Calculated properties

When Ba2AuZrTe5 (Cmc21) is calculated with r2SCAN+rVV10, the density of states at the Fermi level is 0.39 per eV per atom.

We ran DFT (r2SCAN) on tetragonal Au3 In1 Mg2 (P4/mmm, No. 123) and found that its 5d-projected local density of states at the Fermi level per eV per gold atom is 0.055, its 5s-projected local density of states at the Fermi level per eV per indium atom is 0.19 and its 5p-projected local density of states at the Fermi level per eV per indium atom is 0.33.

We ran DFT (r2SCAN) on LaMgPd2Zn2 (P-3m1) and found that its ε1 at 633 nm is -9.2 and its Im(ε) at 633 nm is 11.

We ran DFT (r2SCAN) on La3Ag (Imm2) and found that its C44 is 9.9 GPa, its C55 is 14.5 GPa and its C66 is 19.3 GPa.

When Lu5Si3O (I4/mcm) is calculated with DFT (r2SCAN), the (ρλ)_max (worst transport axis) is 48.7 ×10⁻¹⁶ Ω m² and the transport spin polarization Pt is 26 %.

When La2Ni2Te (P-6m2) is calculated with r2SCAN+rVV10 (remark: metallic, and in good metals electrons carry most of the heat), the ratio of bulk to shear moduli (K/G) is 4.39, the speed of longitudinal sound waves is 3.71 km/s, the transverse sound velocity is 1.55 km/s, the Debye sound velocity vD is 1.75 km/s, the Debye temperature θD is 179 K and the minimum lattice contribution to the thermal conductivity is 0.44 W/m-K.

When orthorhombic Ba3 Ga2 Zn3 (Cmcm, No. 63) is calculated with DFT (r2SCAN) (remark: metallic, and in good metals electrons carry most of the heat), the ratio of bulk to shear moduli (K/G) is 2.42, the speed of longitudinal sound waves is 2.84 km/s, the transverse sound velocity is 1.47 km/s, the Debye sound velocity vD is 1.64 km/s, the Debye temperature θD is 159 K and the minimum lattice contribution to the thermal conductivity is 0.34 W/m-K.

We ran DFT (r2SCAN) on monoclinic Ag1 F6 Sr1 Zn1 (C2/c, No. 15) and found that its energy above the hull (EAH) is 69 meV per atom, its cohesive energy is 3.93 eV atom⁻¹ and its crystallographic density Dx is 4.51 g/cm³.